cubic CoSi(100) on D022 NbGa3(001) by r2SCAN+rVV10 => W_sep 2.96 J m⁻², smallest cross-interface atomic separation 2.26 Å, ΔΦ (CoSi relative to NbGa3) 0.24 eV
Fd-3m MgCu2(100) on Pmc21 InGaN2(010) [wurtzite (10-10)] by r2SCAN+rVV10 (remark: this method failed a lab check: work of separation) => W_sep 2.16 J m⁻²
hexagonal Ti(10-10) on cubic ZrN(100) by r2SCAN+rVV10 => W_sep 3.42 J m⁻², smallest cross-interface atomic separation 2.12 Å, ΔΦ (Ti relative to ZrN) 1.89 eV
Sn(100)/scheelite-type HfGeO4(112) stack by r2SCAN+rVV10 (remark: this method failed a lab check: a work of adhesion's change between two substrates) => W_sep 1.10 J m⁻², work of adhesion (limited to the metal's work of cohesion) 1.10 J m⁻², contact angle 31 deg
K(110)/MnP-type PtSi(011) stack by r2SCAN+rVV10 => W_sep 1.41 J m⁻², work of adhesion (limited to the metal's work of cohesion) 0.26 J m⁻², contact angle 0 deg, interfacial distance 1.86 Å
Pnma Fe3C(010) on P-31m Ta2N(0001) by r2SCAN+rVV10 => W_sep 5.23 J m⁻², smallest cross-interface atomic separation 2.12 Å, ΔΦ (Fe3C relative to Ta2N) -0.69 eV
hexagonal LaZn5(10-10) on marcasite-type CuSe2(010) by r2SCAN+rVV10 => W_sep 2.63 J m⁻², smallest cross-interface atomic separation 2.34 Å, ΔΦ (LaZn5 relative to CuSe2) -1.38 eV
tetragonal ZnGeAs2(110) on trigonal Se(10-10) by r2SCAN+rVV10 => W_sep 0.44 J m⁻², smallest cross-interface atomic separation 2.42 Å, interface dipole potential 0.10 eV
hexagonal Zr5Si3(0001) on rhombohedral Al2O3(0001) by r2SCAN+rVV10 (remark: this method failed a lab check: work of separation) => W_sep 2.81 J m⁻²
cubic ZrN(100) on cubic YZn(100) by r2SCAN+rVV10 => W_sep 2.08 J m⁻², smallest cross-interface atomic separation 2.11 Å, ΔΦ (ZrN relative to YZn) -2.10 eV
R3m BaTiO3(11-20) on F-43m SiGe(110) by r2SCAN+rVV10 => W_sep 1.78 J m⁻², smallest cross-interface atomic separation 1.70 Å, interface dipole potential -1.40 eV
Ag(001) on Ta-ended TaN(10−11) (tungsten carbide structure) by r2SCAN+rVV10 => W_sep 2.86 J m⁻², work of adhesion (limited to the metal's work of cohesion) 2.59 J m⁻², contact angle 0 deg, interfacial distance 2.34 Å
P-3m1 TiS2(0001) on I4/m Ba2CaWO6(101) by r2SCAN+rVV10 => W_sep 0.59 J m⁻², smallest cross-interface atomic separation 2.88 Å, interface dipole potential 2.49 eV
Au(111)/ζ-Fe2N-type V2C(110) stack by r2SCAN+rVV10 => W_sep 3.08 J m⁻², work of adhesion (limited to the metal's work of cohesion) 2.45 J m⁻², contact angle 0 deg, interfacial distance 1.80 Å
rhombohedral Fe2O3(01-12) on hexagonal MoS2(0001) by r2SCAN+rVV10 => W_sep 0.46 J m⁻², smallest cross-interface atomic separation 2.89 Å, interface dipole potential 0.28 eV
Pb(111) on AlF3(11−20) (rhombohedral trifluoride structure) by r2SCAN+rVV10 (remark: this method failed a lab check: a work of adhesion's change between two substrates) => W_sep 0.20 J m⁻², work of adhesion (limited to the metal's work of cohesion) 0.20 J m⁻², contact angle 124 deg
Pb(001)/rock salt-type VC(001) stack by r2SCAN+rVV10 => W_sep 0.92 J m⁻², work of adhesion (limited to the metal's work of cohesion) 0.92 J m⁻², contact angle 12 deg, interfacial distance 2.67 Å
stannite Cu2CdGeTe4(001) on cubic CsPbCl3(100) by r2SCAN+rVV10 => W_sep 0.34 J m⁻², smallest cross-interface atomic separation 2.33 Å, interface dipole potential 0.66 eV
Fm-3m ThN(100) on R-3m Sb2Te3(0001) by r2SCAN+rVV10 (remark: this method failed a lab check: work of separation) => W_sep 1.54 J m⁻²
Pd(111)/rutile-type SnO2(100) stack by r2SCAN+rVV10 (remark: this method failed a lab check: a work of adhesion's change between two substrates) => W_sep 1.38 J m⁻², work of adhesion (limited to the metal's work of cohesion) 1.38 J m⁻², contact angle 106 deg
cubic YPt3(110) on orthorhombic Cu2GeTe3(010) by r2SCAN+rVV10 => W_sep 1.98 J m⁻², smallest cross-interface atomic separation 2.51 Å, ΔΦ (YPt3 relative to Cu2GeTe3) 0.18 eV
Pm-3m BaNbO3(111) on P63/mmc InGaO3(0001) by r2SCAN+rVV10 (remark: this method failed a lab check: work of separation) => W_sep 3.19 J m⁻²
tetragonal CdZnTe2(100) [zincblende (110)] on tetragonal InGaSb2(100) [zincblende (110)] by r2SCAN+rVV10 => W_sep 0.98 J m⁻², min. cross-interface atomic distance 2.61 Å, interface dipole energy 0.08 eV
monoclinic B4C(010) on rock-salt LuN(100) by r2SCAN+rVV10 => W_sep 2.57 J m⁻², smallest cross-interface atomic separation 1.38 Å, interface dipole potential 1.90 eV